crystal & symmetry & system & theory & remark & surface energy per unit area [J m⁻²] \\
\hline
(110)-oriented ZnBeSe2 surface & I-42d & - & DFT (r2SCAN) & - & 0.48 \\
sodium zinc orthosilicate (Na2ZnSiO4) & Pc & (100) facet & DFT (r2SCAN) & - & 0.91 \\
(110)-oriented HgPb3 surface & P4/mmm & - & DFT (r2SCAN) & - & 0.32 \\
Ir2SnSb & Pmc21 & (120) surface & r2SCAN+rVV10 & - & 1.79 \\
(010)-oriented Hg8Cd7NiO16 surface & C2/m & - & DFT (r2SCAN) & - & 0.54 \\
(011)-oriented ordered MgGe0.5Si0.5N2 surface & Pc & - & DFT (r2SCAN) & may be polar & 2.16 \\
(0001)-oriented LaIr2O6 surface & P-31m & - & DFT (r2SCAN) & may be polar & 1.09 \\
(101)-oriented ZrSn2 surface & Fddd & - & DFT (r2SCAN) & - & 1.16 \\
(210)-oriented antiperovskite Ca3PbO surface & Pm-3m & - & DFT (r2SCAN) & - & 1.04 \\
(11-22)-oriented SbTe2 surface & P-3m1 & - & r2SCAN+rVV10 & - & 0.25 \\
(1-10)-oriented Y16CrMo15O48 surface & P-1 & - & r2SCAN+U & may be polar & 1.64 \\
SrCaAl4O8 & Imm2 & (101) surface & DFT (r2SCAN) & - & 1.59 \\